First-principles data

crystal; space group; system; method; remark; transverse orbital magnetoresistance ratio averaged over three axes for field times mean free path of 100 T nm [%]; transverse orbital magnetoresistance ratio averaged over three axes for field times mean free path of 1000 T nm [%]; relative resistivity change from orbital motion in a longitudinal magnetic field, averaged over three axes at Bℓ = 100 T nm [%]; relative resistivity change from orbital motion in a longitudinal magnetic field, averaged over three axes at Bℓ = 1000 T nm [%]
Be₁₇Zr₂; #166; structure optimized with r2SCAN; LAK + Boltzmann transport with a constant mean free path; not checked against measurements; 3.3; 67; 1.9; 30
θ-tantalum nitride; -; structure optimized with r2SCAN; PBEsol + Boltzmann transport with a constant mean free path; "not checked against measurements; its Fermi surface is small, so slight doping could change this greatly"; 1.7; 140; 0.032; 0.58